Computed values

With revPBE+D3(BJ), we obtain for neutral F(i) in barium lithium fluoride (Pm-3m, cubic) (40-atom simulation cell) a total spin moment ms of the cell of 1 Bohr magnetons and a largest local magnetic moment (spin contribution) of 0.410 Bohr magnetons.
Calculations on an ultrathin sheet of In2Ga2Te2SeS with PET-OMAD-S (machine-learned potential) yield a formation enthalpy of -0.4 eV atom⁻¹.
With HSE06@PBE, we obtain for a (100)-oriented hafnium(IV) oxide surface (Pca21, orthorhombic) (7.8 Å thick) an E_vac − E_CBM of 2.6 eV. In experiments on HfO2 (phase not stated), the electron affinity is 2.7 eV.
With HSE06@PBE, we obtain for the (11-20) surface of MgCd2Te3 (P3m1) (4.7 Å film) an E_vac − E_CBM of 3.2 eV.
Calculations on a (001)-oriented film of KO4Cl (roughly 7 Å in thickness, outermost O sites occupied by Se) with GGA-PBE yield an IP of 5.7 eV.
Calculations on the (010) surface of HfTiSi2 (P21/m) (5.5 Å film) with LDA yield a computed Eg of 0.0 eV.
With HSE06@PBE, we obtain for an ultrathin sheet of Sn3S4Se2 (C2/m, monoclinic) (1L) a computed Eg of 1.6 eV.
With r²SCAN, we obtain for MnZn4Se5 (R3m, rhombohedral) a computed maximum gap around the Fermi energy of 0.950 eV and a computed gap between the highest occupied and lowest unoccupied levels of 0.950 eV.
With SevenNet-0 (machine-learned potential), we obtain for LaPd2AsP (I4mm, tetragonal) a volume of 19 Å^3/atom.
With optB88-vdW, we obtain for rhombohedral lanthanum aluminium oxide (R-3c, rhombohedral) an electron effective mass m* of 0.92 mₑ.
With GGA-PBE, we obtain for the (101) surface of L10 NiFe (P4/mmm) (8.2 Å film) a net magnetization of 1.7 Bohr magnetons per atom.
With r2SCAN+rVV10+SOC, we obtain for PtRu2GaAl2 (Cmmm) a DOS at EF of 0.203 states/eV per atom.
Calculations on a (010)-oriented Ni2GeSi surface (P21/m, monoclinic) (5.1 Å thick) with GGA-PBE yield an average nearest-neighbor distance of 2.283 Å, a slab thickness between the outermost nuclei of 3.464 Å and a shortest interatomic distance of 2.253 Å.
With GGA-PBE, we obtain for BaHfO2 (R3m, rhombohedral) a lattice parameter along the a axis of 3.705 Å, a length of lattice vector c of 20.70 Å, a crystal density of 7.043 g/cc, an average nearest-neighbor distance of 2.167 Å and a shortest interatomic distance of 1.953 Å.
With LDA, we obtain for neutral Li(i) in GaAlO3 (R3c, rhombohedral) (pure-element reservoirs, 40-atom supercell) (remark: doubtful: it includes the strain energy of another functional's geometry) a defect formation energy of 1.5 eV.
With optB88-vdW, we obtain for Ta2AgCu3 (P3m1, trigonal) an average DOS within approximately ±0.4 eV of the Fermi level of 0.568 states/eV per atom.